Calculations on a shorted capacitor of tetragonal (P4mm) PbTiO3 (001) between Ru-ended RuAl(001) electrodes (17 cation planes thick, ending in TiO2, CsCl-type RuAl strained to fit the film, abrupt single-domain model) with PBEsol on r²SCAN+rVV10 geometries (remark: not checked against measurements; the electrode is strained by up to 8.0%; carriers spilled into the film in r2SCAN+rVV10, so barriers and fields reflect a pinned band edge, not the interface) yield an out-of-plane internal field E_int in the film (positive if parallel to the polarization) of -2.3 MV/cm.
With PBEsol on r²SCAN+rVV10 geometries, we obtain for tetragonal (P4mm) PbZr₀.₅Ti₀.₅O₃(001) sandwiched between SrO-terminated SrIrO₃(001) electrodes under short-circuit conditions (17 cation planes thick, ending in (Zr,Ti)O2, ordered alloy, cubic perovskite SrIrO3 strained to fit the film, abrupt single-domain model) (remark: not checked against measurements; sensitive to spin; a band edge is near the Fermi level in r2SCAN+rVV10, so carriers may spill into the film) an out-of-plane internal field E_int in the film (positive if parallel to the polarization) of -5.7 MV/cm.
Calculations on a shorted FeCAP made of (001)-oriented Pca21 Hf₀.₅Zr₀.₅O₂ and Mo(110) electrodes (8 cation planes thick, ordered alloy, bcc Mo strained to fit the film, abrupt single-domain model, polarization counted from cubic fluorite, with 1/2 O removed for each outermost cation at its top interface, polarized toward the top interface) with PBEsol on r²SCAN+rVV10 geometries (remark: not checked against measurements) yield an out-of-plane internal field E_int in the film (positive if parallel to the polarization) of -3.1 MV/cm.
With PBEsol on r²SCAN+rVV10 geometries, we obtain for the Pt(111)/wz-Al₀.₆₇Sc₀.₃₃N(0001)/Pt(111) heterostructure under short-circuit conditions (8 cation planes thick, ordered alloy with zigzag chains of the rarer cation, fcc Pt strained to fit the film, single domain, with 1 N added for each outermost cation at its top interface, polarized toward the top interface) (remark: not checked against measurements) an out-of-plane internal field E_int in the film (positive if parallel to the polarization) of -0.1 MV/cm.
With PBEsol in Quantum ESPRESSO on r²SCAN+rVV10 geometries, we obtain for a shorted capacitor of polar (Pca21) HfO2 (001) between Si-ended NiSi2(001) electrodes (8 cation planes thick, fluorite-type NiSi2 strained to fit the film, abrupt single-domain model, polarization counted from cubic fluorite) (remark: not checked against measurements; the electrode is strained by up to 6.7%; an electrode reconstructed) an out-of-plane internal field E_int in the film (positive if parallel to the polarization) of -1.1 MV/cm.
Calculations on a polar orthorhombic Hf₀.₅Zr₀.₅O₂(001) thin film (space group Pca2_1) with silicon-terminated CoSi₂(001) top and bottom electrodes shorted together (6 cation planes thick, ordered alloy, fluorite-type CoSi2 strained to fit the film, abrupt single-domain model, polarization counted from cubic fluorite) with LDA on r²SCAN+rVV10 geometries (remark: not checked against measurements; the electrode is strained by up to 5.1%; the film is so thin that its interfaces distort its middle) yield an out-of-plane internal field E_int in the film (positive if parallel to the polarization) of -0.4 MV/cm.
Calculations on the Pt(111)/wz-AlN(0001)/Pt(111) heterostructure under short-circuit conditions (16 cation planes thick, fcc Pt strained to fit the film, abrupt single-domain model) with PBEsol on r²SCAN+rVV10 geometries (remark: not checked against measurements; an electrode reconstructed) yield an out-of-plane internal field E_int in the film (positive if parallel to the polarization) of 0.0 MV/cm.
Calculations on a shorted FeCAP made of (111)-oriented Pca21 Hf₀.₅Zr₀.₅O₂ and Ru(0001) electrodes (6 cation planes thick, ordered alloy, at -2% biaxial strain, hcp Ru strained to fit the film, abrupt single-domain model, polarization counted from cubic fluorite) with LDA on r²SCAN+rVV10 geometries (remark: not checked against measurements) yield an out-of-plane internal field E_int in the film (positive if parallel to the polarization) of 1.4 MV/cm.
Calculations on a shorted capacitor of tetragonal (P4mm) PbTiO3 (001) between VO2-ended SrVO3(001) electrodes (17 cation planes thick, ending in PbO, cubic perovskite SrVO3 strained to fit the film, abrupt single-domain model) with PBEsol on r²SCAN+rVV10 geometries (remark: not checked against measurements; carriers spilled into the film in r2SCAN+rVV10, so barriers and fields reflect a pinned band edge, not the interface) yield an out-of-plane internal field E_int in the film (positive if parallel to the polarization) of -3.0 MV/cm.
Calculations on a hexagonal wurtzite Al₀.₆₇Sc₀.₃₃N(0001) slab between the Si-terminated (111) surfaces of two NiSi₂ electrodes shorted together (8 cation planes thick, ordered alloy with zigzag chains of the rarer cation, fluorite-type NiSi2 strained to fit the film, abrupt single-domain model) with LDA on r²SCAN+rVV10 geometries (remark: not checked against measurements) yield an out-of-plane internal field E_int in the film (positive if parallel to the polarization) of 0.4 MV/cm.
Calculations on the Al(111)/wz-Al₀.₆₇Sc₀.₃₃N(0001)/Al(111) heterostructure under short-circuit conditions (8 cation planes thick, ordered alloy with zigzag chains of the rarer cation, fcc Al strained to fit the film, abrupt single-domain model, with 1 N added for each outermost cation at its top interface, polarized away from the top interface) with r²SCAN+rVV10 (remark: not checked against measurements; an electrode reconstructed) yield an out-of-plane internal field E_int in the film (positive if parallel to the polarization) of -2.9 MV/cm.
With r²SCAN+rVV10, we obtain for the Ir(111)/wz-Al₀.₆₇Sc₀.₃₃N(0001)/Ir(111) heterostructure under short-circuit conditions (8 cation planes thick, ordered alloy with zigzag chains of the rarer cation, fcc Ir strained to fit the film, abrupt single-domain model) (remark: not checked against measurements) an out-of-plane internal field E_int in the film (positive if parallel to the polarization) of 2.5 MV/cm.
With RPBE on r²SCAN+rVV10 geometries, we obtain for a shorted FeCAP made of (001)-oriented Pca21 ZrO₂ and Ta(110) electrodes (8 cation planes thick, bcc Ta strained to fit the film, abrupt single-domain model, polarization counted from cubic fluorite) (remark: not checked against measurements) an out-of-plane internal field E_int in the film (positive if parallel to the polarization) of 1.1 MV/cm.
Calculations on a shorted capacitor of tetragonal (P4mm) KNbO3 (001) between TiC(001) electrodes (16 cation planes thick, ending in NbO2 below and KO above, rock-salt TiC strained to fit the film, abrupt single-domain model, polarized away from the top interface) with TASK on r²SCAN+rVV10 geometries (remark: not checked against measurements; the electrode is strained by up to 8.1%; sensitive to the k-mesh; carriers spilled into the film in r2SCAN+rVV10, so barriers and fields reflect a pinned band edge, not the interface) yield an out-of-plane internal field E_int in the film (positive if parallel to the polarization) of -2.9 MV/cm.
With PBEsol on r²SCAN+rVV10 geometries, we obtain for a shorted capacitor of polar (Pca21) Hf0.5Zr0.5O2 (001) between V(110) electrodes (8 cation planes thick, ordered alloy, bcc V strained to fit the film, abrupt single-domain model, polarization counted from cubic fluorite) (remark: not checked against measurements) an out-of-plane internal field E_int in the film (positive if parallel to the polarization) of -2.3 MV/cm.
Calculations on the short-circuited Pt/BaTiO₃/Pt heterostructure (tetragonal P4mm film, all layers (001)-oriented) (13 cation planes thick, ending in TiO2, fcc Pt strained to fit the film, abrupt single-domain model) with PBEsol on r²SCAN+rVV10 geometries (remark: not checked against measurements; carriers spilled into the film in r2SCAN+rVV10, so barriers and fields reflect a pinned band edge, not the interface) yield an out-of-plane internal field E_int in the film (positive if parallel to the polarization) of -2.0 MV/cm.